First-principles data

r2SCAN with spin–orbit coupling run on InTi2C MAX phase, electron transport (remark: The undoped crystal's own electrons and holes change the coefficient by 10 μV/K or more up to 10²¹ per cm³ at 300 K, up to 10²¹ at 600 K and up to 10²¹ at 900 K, and the second set's often at heavier doping and lower temperature too. Those values, of which some even have their sign reversed, hang on the overlap, and on giving electrons and holes the same relaxation time. r2SCAN can close a real gap. HSE06 gives these bands no gap) finished: thermoelectric power (TEP) at 600 K with doping of 1e+18 per cubic centimetre = 13 μV/K, thermoelectric power (TEP) at 600 K with doping of 1e+19 per cubic centimetre = 13 μV/K, thermoelectric power (TEP) at 600 K with doping of 1e+20 per cubic centimetre = 13 μV/K, thermoelectric power (TEP) at 600 K with doping of 1e+21 per cubic centimetre = 12 μV/K
HSE06 with spin–orbit coupling run on MgAg2SiS4 (space group I-42m, no. 121), electron transport finished: thermoelectric power (TEP) at 600 K with doping of 1e+18 per cubic centimetre = -410 μV/K, thermoelectric power (TEP) at 600 K with doping of 1e+19 per cubic centimetre = -219 μV/K, thermoelectric power (TEP) at 600 K with doping of 1e+20 per cubic centimetre = -74 μV/K
HSE06 with spin–orbit coupling run on WY2Ba3O9 (space group P-3m1, no. 164), electron transport finished: thermoelectric power (TEP) at 600 K with doping of 1e+18 per cubic centimetre = -722 μV/K, thermoelectric power (TEP) at 600 K with doping of 1e+19 per cubic centimetre = -524 μV/K, thermoelectric power (TEP) at 600 K with doping of 1e+20 per cubic centimetre = -332 μV/K, thermoelectric power (TEP) at 600 K with doping of 1e+21 per cubic centimetre = -153 μV/K
HSE06 with spin–orbit coupling run on Bi2Ca2Ba (space group P-3m1, no. 164), electron transport finished: thermoelectric power (TEP) at 600 K with doping of 1e+18 per cubic centimetre = -620 μV/K, thermoelectric power (TEP) at 600 K with doping of 1e+19 per cubic centimetre = -423 μV/K, thermoelectric power (TEP) at 600 K with doping of 1e+20 per cubic centimetre = -231 μV/K, thermoelectric power (TEP) at 600 K with doping of 1e+21 per cubic centimetre = -74 μV/K
r2SCAN with spin–orbit coupling run on GaLaCaO4 (space group Pnma, no. 62), positive charge carriers (holes) (remark: The holes are so heavy that they may hop rather than move in bands, which the calculation assumes) finished: thermoelectric power (TEP) at 600 K with doping of 1e+18 per cubic centimetre = 797 μV/K, thermoelectric power (TEP) at 600 K with doping of 1e+19 per cubic centimetre = 599 μV/K, thermoelectric power (TEP) at 600 K with doping of 1e+20 per cubic centimetre = 401 μV/K, thermoelectric power (TEP) at 600 K with doping of 1e+21 per cubic centimetre = 206 μV/K
r2SCAN with spin–orbit coupling run on Sm2O2Se (space group P-3m1, no. 164), positive charge carriers (holes) finished: thermoelectric power (TEP) at 600 K with doping of 1e+18 per cubic centimetre = 586 μV/K, thermoelectric power (TEP) at 600 K with doping of 1e+19 per cubic centimetre = 389 μV/K, thermoelectric power (TEP) at 600 K with doping of 1e+20 per cubic centimetre = 203 μV/K, thermoelectric power (TEP) at 600 K with doping of 1e+21 per cubic centimetre = 75 μV/K
r2SCAN with spin–orbit coupling run on ZnPd5Se (space group P4/mmm, no. 123), electron transport (remark: The undoped crystal's own electrons and holes change the coefficient by 10 μV/K or more up to 10²¹ per cm³ at 300 K, up to 10²¹ at 600 K and up to 10²¹ at 900 K, and the second set's often at heavier doping and lower temperature too. Those values, of which some even have their sign reversed, hang on the overlap, and on giving electrons and holes the same relaxation time. r2SCAN can close a real gap. HSE06 gives these bands no gap) finished: thermoelectric power (TEP) at 600 K with doping of 1e+18 per cubic centimetre = 27 μV/K, thermoelectric power (TEP) at 600 K with doping of 1e+19 per cubic centimetre = 27 μV/K, thermoelectric power (TEP) at 600 K with doping of 1e+20 per cubic centimetre = 28 μV/K, thermoelectric power (TEP) at 600 K with doping of 1e+21 per cubic centimetre = 30 μV/K
r2SCAN with spin–orbit coupling run on gallium trifluoride (space group Cmcm, no. 63), positive charge carriers (holes) (remark: The holes are so heavy that they may hop rather than move in bands, which the calculation assumes) finished: thermoelectric power (TEP) at 600 K with doping of 1e+18 per cubic centimetre = 841 μV/K, thermoelectric power (TEP) at 600 K with doping of 1e+19 per cubic centimetre = 643 μV/K, thermoelectric power (TEP) at 600 K with doping of 1e+20 per cubic centimetre = 444 μV/K, thermoelectric power (TEP) at 600 K with doping of 1e+21 per cubic centimetre = 249 μV/K
HSE06 with spin–orbit coupling run on In3ScS6 (space group R3, no. 146), electron transport finished: thermoelectric power (TEP) at 600 K with doping of 1e+18 per cubic centimetre = -428 μV/K, thermoelectric power (TEP) at 600 K with doping of 1e+19 per cubic centimetre = -246 μV/K, thermoelectric power (TEP) at 600 K with doping of 1e+20 per cubic centimetre = -125 μV/K, thermoelectric power (TEP) at 600 K with doping of 1e+21 per cubic centimetre = -64 μV/K
HSE06 with spin–orbit coupling run on CuAlSnSe4 (space group I-4), electrons finished: thermoelectric power (TEP) at 600 K with doping of 1e+18 per cubic centimetre = -431 μV/K, thermoelectric power (TEP) at 600 K with doping of 1e+19 per cubic centimetre = -252 μV/K, thermoelectric power (TEP) at 600 K with doping of 1e+20 per cubic centimetre = -151 μV/K, thermoelectric power (TEP) at 600 K with doping of 1e+21 per cubic centimetre = -69 μV/K
r2SCAN with spin–orbit coupling run on Ba4SeS3 (space group Cmmm), holes finished: thermoelectric power (TEP) at 600 K with doping of 1e+18 per cubic centimetre = 714 μV/K, thermoelectric power (TEP) at 600 K with doping of 1e+19 per cubic centimetre = 516 μV/K, thermoelectric power (TEP) at 600 K with doping of 1e+20 per cubic centimetre = 325 μV/K, thermoelectric power (TEP) at 600 K with doping of 1e+21 per cubic centimetre = 162 μV/K
hybrid DFT (HSE06) run on TmIr3B2 (space group P6/mmm), electrons finished: thermoelectric power (TEP) at 600 K with doping of 1e+18 per cubic centimetre = -12 μV/K, thermoelectric power (TEP) at 600 K with doping of 1e+19 per cubic centimetre = -12 μV/K, thermoelectric power (TEP) at 600 K with doping of 1e+20 per cubic centimetre = -12 μV/K, thermoelectric power (TEP) at 600 K with doping of 1e+21 per cubic centimetre = -12 μV/K